{"compound": "2H-aluminum nitride", "system": "Mn on the Al site, charge state +2, S = 1, approximately C_3v symmetry", "method": "DD-PBE0 on HSE06 geometries", "total aluminum spin population [electrons]": 0.08, "total manganese spin population [electrons]": 2.17, "total nitrogen spin population [electrons]": -0.25}